| compound | space group | system | functional | remark | result |
|---|---|---|---|---|---|
| amorphous indium gallium oxide with an atomic In:Ga ratio of 3:1 | - | In atom (bonded to 6 O; 2.66 Å from the defect) at an O vacancy holding two H (charge +2; as one H on metal and a hydroxyl; the missing O was bonded to 1 In and 2 Ga; nearest metals In at 1.8 Å, Ga at 1.8 Å, Ga at 2.7 Å, Ga at 2.9 Å and Ga at 3.5 Å) | HSE06 on r²SCAN geometries | such values missed their lab check, which had only other elements; a learned potential made the glass | quadrupole coupling C_Q of ¹¹⁵In 146 MHz |
| BN | F-43m | N on B's site, charge 0 | r²SCAN | - | Bader charge of B (mean over 3 atoms 2.9 Å from the defect's centre) 2.21 e |
| amorphous SiO2 with 4.1 OH per nm² | - | MoOCl4 adsorbed on a full inhibitor layer of acetic acid (bound by AcOH + OH* → C2H3O2* + H2O; 3.4 per nm²), less one molecule per cell,, 1.45 nm² cell | transition-state theory on r²SCAN+rVV10 | not checked against measurements; one patch of a glass that a learned potential made; the slab has a lower form; with estimated vibrations | Arrhenius activation energy of molecular desorption (400 °C) 0.97 eV; log10 of the prefactor of molecular desorption in s⁻¹ (400 °C) 17.5; log10 of the rate constant of molecular desorption in s⁻¹ (250 °C) 8.1; log10 of the rate constant of molecular desorption in s⁻¹ (400 °C) 10.2; log10 of the rate constant of molecular desorption in s⁻¹ (550 °C) 11.5 |
| Ta2C | P-3m1 | Ni diffusion via vacancies, substituting for Ta, as a complex with a vacant Ta site | optB86b-vdW on r²SCAN geometries | not checked against measurements | solute-vacancy binding energy (positive if they attract) 0.81 eV |
| Cl-loss channel forming TiCl2(NH2)⁻ in DEA to gaseous TiCl3(NH2) | - | - | ωB97M-V//ωB97X-D3(BJ) | not checked against measurements; unsure, as CCSD(T) disagrees | thermochemical threshold energy at 0 K 2.48 eV |
| neutral Ga atom interacting with a neutral Sr atom in vacuum | - | b = 0 trajectory on the lowest electronic state found, as a function of relative translational energy | scalar-relativistic PBE0 | not checked against measurements | distance of closest approach (at 1000 eV) 0.610 Å; distance of closest approach (at 3000 eV) 0.4256 Å |
| InGaZnO4 | P2/m | point defect Ga(i), ordered rows of gallium and zinc, defect charge +3 | r²SCAN | such values missed their lab check, which had only other elements; metastable, as the same atoms form a lower defect | initial-state Ga 2p binding-energy shift from the perfect crystal (one atom 1.3 Å from the defect's centre) 1.38 eV; initial-state Zn 2p binding-energy shift from the perfect crystal (one atom 1.3 Å from the defect's centre) 2.48 eV; initial-state Ga 2p binding-energy shift from the perfect crystal (one atom 2.8 Å from the defect's centre) 1.11 eV; initial-state Ga 2p binding-energy shift from the perfect crystal (one atom 2.9 Å from the defect's centre) 0.95 eV; initial-state In 3d binding-energy shift from the perfect crystal (one atom 3.1 Å from the defect's centre) 1.06 eV; initial-state In 3d binding-energy shift from the perfect crystal (one atom 3.5 Å from the defect's centre) 1.37 eV |
| a-HfO2 (6.7 OH/nm²) | - | Ta atom (bonded to 5 Cl, and to O of the surface) of intact adsorbed TaCl5, surface coverage 0.84 nm⁻² | r²SCAN on r²SCAN+rVV10 geometries | one small patch, and a learned potential made the glass; a bond of the surface opens | Bader charge of Ta (ground state) 2.62 e; Bader charge of Ta (with the core hole, counting its charge) 2.35 e; adsorbate's gain of Bader electrons with the core hole (which overstates the charge transfer) 0.31 |
| bare (0001) face of ruthenium | - | full inhibitor layer of methanethiol (bound by MeSH → CH3S* + ½ H2), A = 1.57 nm², θ = 6.3 molecules nm⁻² | r²SCAN+rVV10 | - | mean length of the S-Ru bonds to the surface 2.44 Å; mean Bader charge of a molecule's largest adsorbed fragment -0.34 e; change in the cell's dipole moment from the uninhibited surface (positive if its positive end points outward) 1.77 e Å |
| NF3 adsorbed on TiN(111), with a full layer of O in the places of the next N | - | coverage 1.08 per nm², intact | r²SCAN+rVV10 | an idealized termination; at best metastable, as a reacted form is lower in r2SCAN+rVV10 | deformation energy of the surface 0.00 eV; deformation energy of the adsorbate 0.00 eV; interaction energy of the deformed adsorbate and surface -0.21 eV; nonlocal dispersion term of the adsorption energy -0.16 eV; zero-point energy change on adsorption 0.01 eV; highest harmonic wavenumber of the adsorbate 1044 cm-1 |
| the aqueous cleavage of the Ge-O bond of GeH3-OH by F⁻ | - | 3 further explicit waters, etchant at 1 mol/L, associative path | ωB97M-V/C-PCM//B3LYP-D4 | this method missed its lab check; no saddle was found, so a constrained structure stands in for it | Gibbs energy of the first transition state relative to the separated reactants (Ge-F forms, 25 °C) 44.7 kJ/mol; Gibbs energy of the second transition state relative to the separated reactants (Ge-O breaks and H transfer, 25 °C) 87.4 kJ/mol |
| the gas-phase dissociation TaCl4(NMe2) → TaCl4 + NMe2 | - | - | ωB97M-V//ωB97X-D3(BJ) | not checked against measurements | bond dissociation energy at 0 K 3.14 eV |
| decomposition of surface-bound CH3NH to surface-bound CH2NH and hydrogen adatom on Mo(110) | - | - | optB88-vdW//rev-vdW-DF2 | the same calculation in rev-vdW-DF2 missed its lab check | activation barrier from the adsorbed reactant 0.73 eV |
| t-Hf0.5Zr0.5O2 (space group P42/nmc) co-doped with 6.25% La and 3.12% Ti on cation sites plus 1.56% compensating V_O per O site | - | σ = 0, single SQS configuration, Zr15Hf14La2TiO63 | r²SCAN+rVV10 | not checked against measurements; the tetragonal cell is distorted, and is tetragonal only on average | mean optical permittivity 4.91 |
| hydroxylated m-ZrO2(-111) with 4.5 × 10¹⁴ bridging OH/cm² | - | reaction [C6H5N]H* + Ru(EtCp)2 → [C6H5N]Ru(EtCp)* + EtCpH (Ru(EtCp)2 = bis(ethylcyclopentadienyl)ruthenium) at a full inhibitor layer of aniline (bound by aniline + OH* → C6H6N* + H2O; 2.3 per nm²), less one molecule per cell,, lateral cell area 1.33 nm², under 10 Pa of gas | transition-state theory on optB88-vdW//r²SCAN+rVV10 | not checked against measurements; with estimated vibrations | log10 of the rate constant of the reaction from the adsorbed state in s⁻¹ (250 °C) -14.2 |
| the reaction CH3CH2CH2CH3* → CH3CH2CH2CH2* + H* on Al/Ir-terminated IrAl(110) | - | - | optB88-vdW//rev-vdW-DF2 | the same calculation in rev-vdW-DF2 missed its lab check | activation barrier from the adsorbed reactant 0.76 eV; energy of the transition state relative to the gas-phase reactant 0.26 eV |
| ZnO (P63mc) with H on 6.25% of the O sites (2.6×10²¹ cm⁻³) | - | periodic array of neutral dopants, at the undoped r2SCAN lattice, site symmetry 3m, no spin-orbit coupling | r²SCAN | the same calculation in HSE06 missed its lab check; another form is close in energy, and other methods may prefer it; the mass is rough, as the band is strongly mixed | optical effective mass of the electrons 1.14 m_e; unscreened plasma energy 1.79 eV |
| clean Si(100)-p(2×2) with buckled dimers | - | Ti atom (in Br3Ti; bonded to 3 Br, and to 4 Si of the surface) of reacted TiBr4 (split into Br3Ti (on Si) and Br (on Si)), surface coverage 0.85 nm⁻² | HSE06 ΔSCF on r²SCAN+rVV10 geometries | its lab check passed, but had no case like this; its calibration, in a metal, may not carry over; other products may be lower; less sure, as electrons probably drifted into a level that the hole pulls down; less sure for a transition metal in a compound | core-level Ti 2p3/2 binding energy (from the vacuum level of the adsorbate-free surface, calibrated to one measured line) 460.55 eV |
| Ni | Fm-3m | O diffusing interstitially, ferromagnetic phase, highest saddle-point configuration of the 3D diffusion pathway, 4 Ni in the first shell of O | RPBE | - | shortest O-Ni distance 1.80 Å; distance of O from the nearest ideal Ni site 1.47 Å; length of O's hop 1.09 Å |
| N on O's site in a stack of amorphous HfO2 between TaN(001) electrodes | - | 8.2 Å from the electrode's outer plane at interface 1, in the amorphous HfO2, at a site bonded to 3 Hf, 8.0×10¹³ per cm² | HSE06 | one site in one model | number of Bader electrons that the electrode gains from the defect -0.03; length of the N atom's shortest bond, to Hf 1.96 Å; Bader charge of the N atom -1.69 e |
| 5-layer stack of WSe2 in AbA BcB CbC AcA CaC stacking | - | bottom-up stacking notation, uppercase anions | rev-vdW-DF2 | not checked against measurements | mean electrostatic potential at layer 2's atoms minus layer 1's (from the bottom) -41.8 mV; mean electrostatic potential at layer 3's atoms minus layer 2's (from the bottom) 0.0 mV; mean electrostatic potential at layer 4's atoms minus layer 3's (from the bottom) 51.5 mV; mean electrostatic potential at layer 5's atoms minus layer 4's (from the bottom) -9.2 mV |
| IrF5* on Si-terminated IrSi(011) (setting with b < a < c) | - | - | RPBE//rev-vdW-DF2 | the same calculation in rev-vdW-DF2 missed its lab check; some starts fell apart, so it may be short-lived | adsorption energy (negative if bound) -4.42 eV; formation energy (against Ir(s), HF(g) and H2(g)) 1.69 eV |
| adsorbate-free β-Ga2O3(010) | - | C atom (in C5H7O2; bonded to O and 2 C; one of 2 alike) of reacted acetylacetone (enol) (split into C5H7O2 (on Ga) and H (on O)), surface coverage 0.73 nm⁻² | r²SCAN on r²SCAN+rVV10 geometries | the surface is metastable, as it has a lower form; other products may be lower | Bader charge of C (ground state) 0.72 e |
| amorphous phase of In-Ga-Zn-O with 1:3:2 cation stoichiometry | - | metal with a share of the trapped electrons at an O vacancy holding one H (charge -1; with two electrons trapped on metals) | HSE06 ΔSCF on r²SCAN geometries | not checked against measurements; a learned potential made the glass; without the cell's charged background, about 0.2 eV higher per unit of positive charge; some sites may ionize in a larger cell; some sites aren't minima in HSE06; some sites include a lasting rearrangement of the glass; most sites are probably less stable than at charge +1 | core-level Ga 2p binding-energy shift (relative to its element's mean in the defect-free film, mean over 14 sites where that is Ga) -0.61 eV; core-level Ga 2p binding-energy shift (relative to its element's mean in the defect-free film, lowest of 14 sites where that is Ga) -1.42 eV; core-level Ga 2p binding-energy shift (relative to its element's mean in the defect-free film, highest of 14 sites where that is Ga) 0.08 eV |
| gaseous BH2(SiMe3) | - | name: (trimethylsilyl)borane | PBE0-D3(BJ)//ωB97X-D3(BJ) | not checked against measurements | vertical ionization energy 9.49 eV; adiabatic ionization energy (the cation is rearranged) 8.00 eV; vertical electron affinity 0.48 eV; adiabatic electron affinity 0.76 eV; anion vertical detachment energy 0.89 eV |
| gaseous TaHF4 | - | name: tetrafluorohydridotantalum | ωB97M-V//ωB97X-D3(BJ) | - | change in the cation's energy on relaxing from the neutral's geometry (the cation is rearranged) -2.85 eV; change in the anion's energy on relaxing from the neutral's geometry -0.76 eV |
| GaP | F-43m | Tl substituting for Ga at the (110) antiphase boundary, slid along the fault plane from the ideal geometry, net charge 0, vs. the equivalent bulk site | r²SCAN (VASP) | not checked against measurements; the reference site may not be converged | site energy (0.9 Å from the fault's middle, beside 3 P and 1 Ga) -0.270 eV; site energy (2.9 Å from the fault's middle, beside 4 P) -0.120 eV; site energy (4.9 Å from the fault's middle, beside 4 P) 0.019 eV; site energy (6.8 Å from the fault's middle, beside 4 P) -0.069 eV |
| the reaction COOH* → CO* + OH* on Mo/N-terminated β-Mo2N(001) | - | - | rev-vdW-DF2 | - | C-O distance in the transition state (breaking bond) 1.84 Å; magnitude of the transition state's imaginary frequency (rigid slab) 286 cm-1; net Bader charge on the adsorbate in the transition state -0.96 e; zero-point correction to the forward barrier -0.05 eV |
| TiSi2 | Fddd | Al diffusion via vacancies, substitutional on the Si site, paired with V_Si, lattice parameters a < b < c | RPBE on r²SCAN geometries | not checked against measurements | solute-vacancy binding energy (positive if they attract) 0.04 eV |
| process CuCl(C2H4)(g) + e⁻ → Cu(C2H4)(g) + Cl⁺(g) + 2e⁻ | - | - | B2GP-PLYP-D3(BJ)//ωB97X-D3(BJ) | not checked against measurements | thermochemical threshold energy at 0 K 18.07 eV |
| the gas-phase reaction MoOCl4 + Si(NH2)(OSiH3)3 → Mo(NHSi(OSiH3)3)(OH)Cl4 | - | second reactant: a molecular model of an amino group on oxide; surface modeled: silicon oxynitride | transition-state theory with Eckart tunneling on PW6B95-D3(BJ)//ωB97X-D3(BJ) (ωB97X-V for some structures) | not checked against measurements | log10 of the rate constant in cm³ molecule⁻¹ s⁻¹ (100 °C, high-pressure limit) -34.1; log10 of the rate constant in cm³ molecule⁻¹ s⁻¹ (200 °C, high-pressure limit) -30.6; log10 of the rate constant in cm³ molecule⁻¹ s⁻¹ (300 °C, high-pressure limit) -28.2; log10 of the rate constant in cm³ molecule⁻¹ s⁻¹ (400 °C, high-pressure limit) -26.5 |
| an isolated pair of neutral Cu and I atoms | - | lowest electronic state found, head-on collision, by centre-of-mass energy | scalar-relativistic MP2 | not checked against measurements | distance of closest approach (at 1 eV) 1.761 Å; distance of closest approach (at 3 eV) 1.691 Å; distance of closest approach (at 10 eV) 1.543 Å; distance of closest approach (at 30 eV) 1.343 Å; distance of closest approach (at 100 eV) 1.094 Å; distance of closest approach (at 300 eV) 0.875 Å |